Simulation summary

Within SevenNet-l3i5+D3(BJ) (machine-learned potential), Y4Hf3O12 (space group P-1) is found to have an E_form of -3.67 eV/atom.
Within DFT (PBEsol), nitrogen-site carbon (next to 1 Al and 3 Ga) in Al₂Ga₃InN₆ (space group P31m) (sublattice concentration 1/18) (remark: doubtful: the moment doesn't fit the electron count, so bands are partly filled on this k-mesh) is found to have a net spin magnetisation per cell of 0.852 μ_B and a maximum local spin moment of 0.240 μ_B.
a (0 0 1)-oriented SnCdO₂ surface (space group P2₁/m) (15.3 Å thin film) was studied in r2SCAN meta-GGA, where its mean nearest-neighbour (NN) spacing equals 2.134 Å, its slab thickness d between the centres of the outermost atoms equals 13.10 Å and its shortest interatomic distance d_min equals 2.011 Å.
a (112̄0)-oriented InGeGaTe₃ surface (space group P3m1) (6.3 Å thin film) was studied in DFT (PBEsol), where its ionization potential equals 4.42 eV.
Mercury-site bismuth in montroydite (HgO) (sublattice concentration 1/16) was studied in optB88-vdW (remark: doubtful: it includes the strain energy of another functional's geometry), where its ΔE_sub equals -0.92 eV.
HgCu₂SiSe₂Te₂ (space group C2) was studied in HSE06 hybrid DFT, where its theoretical widest band gap in the vicinity of the Fermi level equals 0.864 eV and its theoretical HOMO-LUMO energy gap ΔEHL equals 0.864 eV.
A neutral nickel-site vacancy in CuNiZr₄ (space group I422) (calculated in a cell of 24 atoms) was studied in r2SCAN meta-GGA, where its average outward breathing displacement of the defect's nearest neighbours equals 0.017 Å and its largest displacement of a host atom equals 0.058 Å.
Within HSE06 hybrid DFT, a (0001)-oriented Ti₆ZrGe₄ surface (space group R3̄m) (14.0 Å thin film) is found to have a near-Fermi-level density of states (DOS, window half-width ≈ 0.2 eV) of 0.730 states/eV per atom.
a (112̄0)-oriented Cd₄MgS₃Se₂ surface (space group R3m) (4.2 Å thin film) was studied in MS0 (remark: doubtful: it includes the strain energy of another functional's geometry), where its surface energy γ equals 0.33 J/m^2.
WMo2STe5 (space group Cm) was studied in rev-vdW-DF2, where its theoretical energy band gap equals 0.74 eV.
Within mBJ, yttrium-site zirconium in InYGeS₄ (space group P2₁) (sublattice concentration 1/4) is found to have a net spin magnetisation per cell of 1 μ_B and a maximum local spin moment of 0.571 μ_B.
The (11-20) surface of Cd2Zn2S3Se (space group R3m) (8.0 Å film) was studied in r2SCAN+D4, where its surface energy γ equals 0.52 J/m^2.